First-principles data

crystal, symmetry, method, result
Ag6ZrF12, "R-3, no. 148", r²SCAN, C15 -1.2 GPa
Cu2InVS4, Ama2, r²SCAN, energy offset between the first and second valence bands 0.01 eV
SrCa2Au4, Immm, r²SCAN, strontium electric field gradient (Vzz) 2.57 ×10²¹ V/m²; asymmetry parameter of the electric field gradient at Sr 0.37; magnitude of the Sr quadrupole coupling constant 19.0 MHz; position of the highest-frequency peak in the strontium NQR spectrum 3.13 MHz; calcium electric field gradient (Vzz) 0.58 ×10²¹ V/m²; asymmetry parameter of the electric field gradient at Ca 0.68
SrHfBi2, "R-3m, no. 166", r2SCAN+rVV10, DOS at the Fermi level (SOC included) 0.23 per eV per atom
Fe5ZnAl6, Cmmm, r²SCAN, cell volume per atom 12.9 A^3/atom
TiNb2Ge, "Cmcm, no. 63", r²SCAN, cell volume per atom 17.3 A^3/atom
ordered Mg0.25Zn0.75Se, "P-43m, no. 215", r²SCAN, G 25.6 GPa; Young's modulus (Y) 67.3 GPa; Poisson's ratio (μ) 0.31; ρ 4.71 g/cm3; B 60.5 GPa; universal anisotropy factor AU 0.83
K5TcO6, C2/m, r²SCAN, energy offset between the first and second valence bands 0.00 eV
Pt6AgSb, "Fm-3m, no. 225", r²SCAN, absorptive part of the interband relative permittivity at 0.5 eV 48; absorptive part of the interband relative permittivity at 0.75 eV 55; absorptive part of the interband relative permittivity at 1 eV 53; absorptive part of the interband relative permittivity at 1.25 eV 41; absorptive part of the interband relative permittivity at 1.5 eV 37; absorptive part of the interband relative permittivity at 2 eV 25
Ca3Ce2ThN6, C2/m, HSE, theoretical minimum direct band gap 2.35 eV; theoretical fundamental gap including spin–orbit effects 2.14 eV; theoretical direct band gap with SOC 2.14 eV
Rb2U3SnS8, "R3m, no. 160", r2SCAN+rVV10, electron band mass 3.30 m0
KAcTe2O8, "C2/m, no. 12", r²SCAN, cell volume per atom 15.4 A^3/atom